Q: What does r²SCAN+rVV10 give for LaRuF₇ (space group P2₁2₁2₁)?
A: The calculated density is 5.35 g cm⁻³, the energy above the convex hull of competing phases is 3 meV/atom and the energy of cohesion is 5.01 eV/atom.

Task: estimate the r²SCAN+U result for Li₂WTcO₆ (space group R3).
Answer: energy gain ΔE of the spin-spiral (SS) state vs. the lowest collinear state 0.0 meV per magnetic atom, magnitude of the spin-spiral wave vector q 0 ° per nm, departure from collinearity between the closest mutually rotated neighbouring moments in the spiral 0.00 degrees and fraction of the spin-twist energy cost canceled by competing exchange interactions 35 %

Q: What does DFT-r2SCAN give for Ta₄Mn₅CoAl₂(101̄) (space group C2/m)?
A: The γ_surf is 2.70 J/m2.

Q: What does r²SCANh give for Ba2Sm2ZnNiMnFeO10 (space group P-4m2) (remark: 4f levels left out)?
A: The calculated band gap is 2.46 eV.

Task: estimate the AFQMC on cohesion (with the RPA's size correction) result for ilmenite-type LiAsO3 (space group R-3).
Answer: cohesive energy from auxiliary-field quantum Monte Carlo 4.37 eV/atom and correlation share of E_coh 50 %

Task: estimate the DFT-r2SCAN result for Sr₅GeP₂ (space group C2/c).
Answer: calculated density 3.69 g cm⁻³, energy above the convex hull of competing phases -1 meV/atom and energy of cohesion 3.48 eV/atom

Q: What does r²SCAN+U give for MnO(0001) (space group P6̄m2)?
A: The ionization potential is 4.27 eV.

Q: What does r²SCAN+rVV10 give for SnWSe₅ (space group P6₃mc)?
A: The calculated band gap is 0.00 eV.

Q: What does DFT-r2SCAN give for Mn₄Ir₃Al(112) (space group I4̄m2)?
A: The γ_surf is 2.11 J/m2.

Q: What does r²SCAN+rVV10 give for Sc₂Ag₃Sb₃ (space group Im3̄m)?
A: The volume per atom is 20.8 Å³ per atom.

Q: What does DFT-r2SCAN give for Ca₂MnGeO₆ (space group P2₁/c)?
A: The heat of formation is -2.54 eV/atom.

Q: What does DFT-r2SCAN give for ZrTi3TaN5 (space group R3m)?
A: The heat of formation is -1.78 eV/atom.